Task: estimate the r2SCAN+U result for BeMo2O4 (Pnma).
Answer: volume 10.8 Å³ per atom

Q: What does r2SCAN+rVV10 give for Al2SbAs (I-42d)?
A: The volume is 25.8 Å³ per atom.

Q: What does r2SCAN+rVV10 give for Ni3In (P63/mmc) (no spin)?
A: The volume is 12.5 Å³ per atom.

Q: What does r²SCAN give for W4ReAlSi4 (P4/nmm)?
A: The volume is 14.0 Å³ per atom.